Calculated properties

r2SCAN+U run on Co3(C2O4)(SeO3)2 (C2/m) finished: density-of-states mass of conduction electrons = 3.7 m_e, effective density of states in the conduction band at 300 K = 1.8e+20 per cm³, energy of the next same-spin conduction band above the lowest conduction band = 0.02 eV, effective mass of a hole (m*h) = 6.8 m_e, mdh* = 5.8 m_e, hole effective density of states (Nv) at 300 K = 3.5e+20 per cm³
r2SCAN run on Y2PdAuGa4 (Amm2) finished: D(EF) = 0.24 per eV per atom
r2SCAN shifted to the HSE06 gap run on titanite-type CaSi2O5 (C2/c) finished: static refractive index n(0) = 1.72, ε_inf = 2.96, refractive index at a wavelength of 589 nm = 1.73, birefringence Δn at long wavelengths = 0.037, birefringence at 589 nm = 0.038, Vd = 81
r2SCAN run on BaGeB2S6 (P1) finished: average Bader charge of Ba = 1.56 e, average Bader charge of Ge = 1.37 e, average Bader charge of B = 1.59 e, average Bader charge of S = -1.02 e